Relaxed structures from a DFT study of the reaction GaCl3(g) + NH2* → NH(GaCl2)* + HCl(g) (exchange with a surface group; the two bonds swap partners) at a surface Al atom on otherwise clean AlN(10-10)

They can include metastable forms and reference structures, such as a clean host or a free molecule. Learned potentials proposed many of the starting structures, and made any amorphous part.

A slab (Al48Cl3GaH19N49), relaxed in r2SCAN+rVV10 with the first 48 atoms held:
120
Lattice="12.4152 0 0 0 9.9456 0 0 0 25" pbc="T T F"
H 0 4.48 6
H 3.104 4.48 6
H 6.208 4.48 6
H 9.311 4.48 6
H 0 9.453 6
H 3.104 9.453 6
H 6.208 9.453 6
H 9.311 9.453 6
H 0 2.213 6.542
H 3.104 2.213 6.542
H 6.208 2.213 6.542
H 9.311 2.213 6.542
H 0 7.186 6.542
H 3.104 7.186 6.542
H 6.208 7.186 6.542
H 9.311 7.186 6.542
Al 0 0 7.501
Al 3.104 0 7.501
Al 6.208 0 7.501
Al 9.311 0 7.501
N 0 1.898 7.501
N 3.104 1.898 7.501
N 6.208 1.898 7.501
N 9.311 1.898 7.501
Al 0 4.973 7.501
Al 3.104 4.973 7.501
Al 6.208 4.973 7.501
Al 9.311 4.973 7.501
N 0 6.871 7.501
N 3.104 6.871 7.501
N 6.208 6.871 7.501
N 9.311 6.871 7.501
Al 1.552 2.486 8.397
Al 4.656 2.486 8.397
Al 7.76 2.486 8.397
Al 10.863 2.486 8.397
N 1.552 4.385 8.397
N 4.656 4.385 8.397
N 7.76 4.385 8.397
N 10.863 4.385 8.397
Al 1.552 7.459 8.397
Al 4.656 7.459 8.397
Al 7.76 7.459 8.397
Al 10.863 7.459 8.397
N 1.552 9.357 8.397
N 4.656 9.357 8.397
N 7.76 9.357 8.397
N 10.863 9.357 8.397
N 1.543 1.875 10.148
N 4.667 1.876 10.151
N 7.752 1.887 10.203
N 10.876 1.887 10.2
Al 1.544 4.946 10.181
Al 4.659 4.946 10.185
Al 7.76 4.929 10.202
Al 10.87 4.932 10.205
N 1.547 6.842 10.171
N 4.652 6.845 10.188
N 7.753 6.844 10.188
N 10.868 6.845 10.181
Al 1.547 9.915 10.182
Al 4.658 9.913 10.183
Al 7.762 9.918 10.2
Al 10.864 9.92 10.199
Al 3.1 2.481 10.988
N 3.105 9.305 11.031
Al 0.036 2.461 11.102
Al 6.177 2.463 11.093
Al 9.32 2.48 11.073
N 0.027 4.353 11.105
N 3.101 4.381 11.088
N 6.188 4.359 11.105
N 9.312 4.367 11.1
Al 3.082 7.44 11.058
Al 0.009 7.468 11.058
Al 6.201 7.462 11.053
Al 9.316 7.455 11.054
N 6.206 9.347 11.09
N 9.311 9.343 11.09
N 0.001 9.356 11.082
N 3.101 1.841 12.672
Al 3.089 9.907 12.835
N 9.329 1.863 12.922
Al 3.087 4.934 12.883
Al 6.238 4.911 12.926
Al 12.406 4.925 12.923
N 0.026 6.822 12.853
N 3.072 6.82 12.933
N 6.18 6.816 12.91
N 9.309 6.824 12.892
N 0.065 1.886 12.962
N 6.154 1.875 12.954
Al 9.317 4.924 12.974
Al 0.01 9.923 12.957
Al 6.207 9.92 12.96
Al 9.323 9.897 12.97
Al 10.887 7.547 13.53
Al 4.628 7.613 13.519
Al 7.755 7.566 13.532
Al 7.747 2.578 13.551
Al 10.904 2.596 13.587
N 4.64 4.281 13.733
N 7.754 4.337 13.742
N 10.881 4.36 13.732
Al 1.513 7.599 13.698
N 7.754 9.316 13.721
N 10.878 9.3 13.714
N 1.577 9.377 13.686
N 4.628 9.361 13.692
Al 1.723 2.374 13.786
Al 4.493 2.378 13.752
N 1.584 4.298 13.82
H 4.605 4.593 14.708
N 3.178 2.046 15.201
H 3.147 1.046 15.409
Ga 1.534 4.737 15.654
Cl 0.904 6.939 15.862
H 3.217 2.51 16.104
Cl 0.245 3.316 16.674
Cl 3.437 4.97 16.742

A slab (Al48H19N49), relaxed in r2SCAN+rVV10 with the first 48 atoms held:
116
Lattice="12.4152 0 0 0 9.9456 0 0 0 25" pbc="T T F"
H 0 4.48 6
H 3.104 4.48 6
H 6.208 4.48 6
H 9.311 4.48 6
H 0 9.453 6
H 3.104 9.453 6
H 6.208 9.453 6
H 9.311 9.453 6
H 0 2.213 6.542
H 3.104 2.213 6.542
H 6.208 2.213 6.542
H 9.311 2.213 6.542
H 0 7.186 6.542
H 3.104 7.186 6.542
H 6.208 7.186 6.542
H 9.311 7.186 6.542
Al 0 0 7.501
Al 3.104 0 7.501
Al 6.208 0 7.501
Al 9.311 0 7.501
N 0 1.898 7.501
N 3.104 1.898 7.501
N 6.208 1.898 7.501
N 9.311 1.898 7.501
Al 0 4.973 7.501
Al 3.104 4.973 7.501
Al 6.208 4.973 7.501
Al 9.311 4.973 7.501
N 0 6.871 7.501
N 3.104 6.871 7.501
N 6.208 6.871 7.501
N 9.311 6.871 7.501
Al 1.552 2.486 8.397
Al 4.656 2.486 8.397
Al 7.76 2.486 8.397
Al 10.863 2.486 8.397
N 1.552 4.385 8.397
N 4.656 4.385 8.397
N 7.76 4.385 8.397
N 10.863 4.385 8.397
Al 1.552 7.459 8.397
Al 4.656 7.459 8.397
Al 7.76 7.459 8.397
Al 10.863 7.459 8.397
N 1.552 9.357 8.397
N 4.656 9.357 8.397
N 7.76 9.357 8.397
N 10.863 9.357 8.397
N 1.541 1.874 10.152
N 4.665 1.874 10.153
N 7.748 1.887 10.202
N 10.877 1.884 10.202
Al 1.541 4.933 10.191
Al 4.66 4.943 10.181
Al 7.759 4.929 10.201
Al 10.869 4.927 10.207
N 1.545 6.84 10.174
N 4.667 6.846 10.174
N 7.756 6.844 10.184
N 10.863 6.845 10.181
Al 1.546 9.917 10.188
Al 4.654 9.918 10.187
Al 7.761 9.92 10.201
Al 10.869 9.919 10.204
Al 3.099 2.481 11
Al 3.101 7.443 11.02
Al 6.21 7.466 11.041
Al 9.314 7.455 11.048
N 3.103 9.31 11.047
Al 0.039 2.471 11.11
Al 6.172 2.466 11.092
Al 9.317 2.481 11.064
N 0.006 4.359 11.1
N 3.118 4.376 11.066
N 6.191 4.36 11.106
N 9.307 4.368 11.102
Al -0.001 7.458 11.051
N 0.004 9.347 11.101
N 9.311 9.341 11.094
N 6.205 9.351 11.097
N 3.091 1.836 12.694
N 9.314 1.862 12.909
Al 3.047 4.925 12.881
Al 6.237 4.92 12.923
N 0.005 6.813 12.879
N 3.122 6.82 12.865
N 6.192 6.823 12.895
N 9.307 6.826 12.887
Al 3.081 9.916 12.872
N 0.072 1.872 12.975
N 6.143 1.888 12.962
Al 0.025 4.897 12.976
Al 9.318 4.922 12.976
Al 0.018 9.92 12.989
Al 6.203 9.935 12.967
Al 9.317 9.903 12.97
Al 7.742 2.59 13.543
Al 1.558 7.553 13.515
Al 4.646 7.63 13.475
Al 7.757 7.576 13.521
Al 10.872 7.561 13.521
Al 10.897 2.588 13.552
N 1.581 4.347 13.741
N 4.639 4.308 13.74
N 10.869 4.343 13.743
N 1.576 9.3 13.723
N 7.751 9.324 13.729
N 10.87 9.311 13.734
N 4.631 9.368 13.715
Al 4.477 2.407 13.759
Al 1.724 2.541 13.769
N 7.75 4.348 13.751
H 4.588 4.631 14.708
N 3.148 2.164 15.226
H 3.126 1.193 15.536
H 3.138 2.734 16.066

A slab (Al48Cl2GaH18N49), relaxed in r2SCAN+rVV10 with the first 48 atoms held:
118
Lattice="12.4152 0 0 0 9.9456 0 0 0 25" pbc="T T F"
H 0 4.48 6
H 3.104 4.48 6
H 6.208 4.48 6
H 9.311 4.48 6
H 0 9.453 6
H 3.104 9.453 6
H 6.208 9.453 6
H 9.311 9.453 6
H 0 2.213 6.542
H 3.104 2.213 6.542
H 6.208 2.213 6.542
H 9.311 2.213 6.542
H 0 7.186 6.542
H 3.104 7.186 6.542
H 6.208 7.186 6.542
H 9.311 7.186 6.542
Al 0 0 7.501
Al 3.104 0 7.501
Al 6.208 0 7.501
Al 9.311 0 7.501
N 0 1.898 7.501
N 3.104 1.898 7.501
N 6.208 1.898 7.501
N 9.311 1.898 7.501
Al 0 4.973 7.501
Al 3.104 4.973 7.501
Al 6.208 4.973 7.501
Al 9.311 4.973 7.501
N 0 6.871 7.501
N 3.104 6.871 7.501
N 6.208 6.871 7.501
N 9.311 6.871 7.501
Al 1.552 2.486 8.397
Al 4.656 2.486 8.397
Al 7.76 2.486 8.397
Al 10.863 2.486 8.397
N 1.552 4.385 8.397
N 4.656 4.385 8.397
N 7.76 4.385 8.397
N 10.863 4.385 8.397
Al 1.552 7.459 8.397
Al 4.656 7.459 8.397
Al 7.76 7.459 8.397
Al 10.863 7.459 8.397
N 1.552 9.357 8.397
N 4.656 9.357 8.397
N 7.76 9.357 8.397
N 10.863 9.357 8.397
N 1.539 1.874 10.155
N 4.669 1.874 10.15
N 7.742 1.889 10.208
N 10.868 1.884 10.197
Al 1.541 4.941 10.178
Al 4.663 4.948 10.175
Al 7.76 4.931 10.199
Al 10.867 4.935 10.205
N 1.545 6.839 10.171
N 4.664 6.848 10.174
N 7.759 6.847 10.186
N 10.877 6.848 10.194
Al 1.546 9.912 10.188
Al 4.657 9.917 10.185
Al 7.759 9.921 10.203
Al 10.866 9.913 10.203
Al 3.107 2.463 10.993
Al 3.092 7.456 11.027
Al 6.208 7.474 11.046
N 3.105 9.319 11.04
Al 0.024 2.466 11.091
Al 6.165 2.463 11.109
Al 9.309 2.482 11.069
N 0.015 4.361 11.104
N 3.108 4.36 11.054
N 6.189 4.359 11.098
N 9.309 4.37 11.102
Al 0.023 7.457 11.088
Al 9.32 7.455 11.057
N 0.002 9.341 11.091
N 9.31 9.342 11.092
N 6.204 9.359 11.101
N 3.127 1.819 12.693
Al 3.07 4.959 12.816
N 3.105 6.828 12.831
N 0.044 1.853 12.937
N 9.302 1.862 12.912
Al 6.252 4.931 12.904
Al 12.395 4.924 12.942
N 0.046 6.822 12.938
N 6.201 6.825 12.893
N 9.316 6.825 12.899
Al 3.099 9.889 12.877
N 6.111 1.901 12.998
Al 9.315 4.92 12.979
Al 0.016 9.889 12.967
Al 6.189 9.937 12.984
Al 9.314 9.901 12.968
Al 4.637 7.596 13.493
Al 7.76 7.581 13.528
Al 10.884 7.557 13.546
Al 7.728 2.584 13.56
Al 10.885 2.573 13.558
Al 1.697 2.369 13.689
N 1.567 4.28 13.696
N 7.747 4.345 13.747
N 10.871 4.331 13.735
N 4.635 4.362 13.708
Al 1.607 7.546 13.726
N 1.577 9.331 13.71
N 4.633 9.335 13.718
N 7.749 9.33 13.726
N 10.867 9.309 13.723
Al 4.433 2.47 13.813
H 4.63 4.697 14.673
N 2.983 2.59 15.252
Ga 1.941 4.219 15.558
Cl 2.277 6.581 15.852
H 2.977 1.956 16.047
Cl 0.471 3.834 17.079
